Computed values

HISS gives Al on Si's site with added H near the interface of nitrided SiO2 on the polar faces of 4H-SiC (nitrided SiO2/4H-SiC interface 1 (Si face, (0001)), 0.5 Å into the 4H-SiC) (remark: one site in one model; a metastable level in HSE06; its depth differs with its charge; the same calculation in HSE06 missed its lab check) a thermodynamic transition level ε(0/-1) relative to the 4H-SiC valence band maximum of 3.08 eV.